At the PBEsol on HSE06 geometries level, Be on Si's site next to Cl on C's site in 4H-SiC (space group P63mc) (4H polytype, charge 0, spin 1/2, on the hexagonal site of C and the quasi-cubic site of Si, about C1 symmetry, nucleus: C with 4 Si at 1.88 to 1.90 Å, 4.4 Å from the atom with the most spin) shows a carbon-13 contact hyperfine coupling of 24.1 MHz, a dipolar ¹³C hyperfine coupling constant T (A∥ = a$_{iso}$ + 2T) of 1.42 MHz and a N↑ − N↓ in the atom's Voronoi cell of 0.015 electrons.